First-principles data

According to r2SCAN+rVV10, the band of the antisymmetric Si-O stretch of O bonded to two Si (the lower in wavenumber of 2 such; one mode per cell) at the reacting site after the step O-H* + O-SiCl3* → (O)2SiCl2* + HCl (earlier: SiCl4 binds at O-H and loses Cl as HCl) on amorphous SiO2 with 4.1 OH per nm² (1.5 nm² cell) (remark: one small patch, and a learned potential made the glass; the product may have lower forms) has an average interatomic distance in the bonds that stretch of 1.643 Å, an interatomic force constant along the bond axis, from the Cartesian Hessian of 22.8 eV/Å² and a weight of the assigned motion in the band of 80 %.
At the rev-vdW-DF2 level, the band of the Si-H stretch of SiH bonded to three Si (one mode per cell) at the reacting site before the step Si-H* + AlMe3 → Si-AlMe2* + CH4 on 2×1-reconstructed (100) face of silicon with one hydrogen atom chemisorbed on every dimer atom (1.2 nm² cell) shows an average interatomic distance in the bonds that stretch of 1.505 Å.
At the r2SCAN+rVV10 level, the band of the C-H stretch of CH2 bonded to C and N (the highest in wavenumber of 3 such; 2 modes per cell) at the reacting site after the step Hf(NEtMe)4 → Hf(NEtMe)3* + NEtMe* on pristine (0001) face of beta-Si3N4 (1.5 nm² cell) (remark: the product may have lower forms) shows an average interatomic distance in the bonds that stretch of 1.089 Å and an interatomic force constant along the bond axis, from the Cartesian Hessian of 30.4 eV/Å².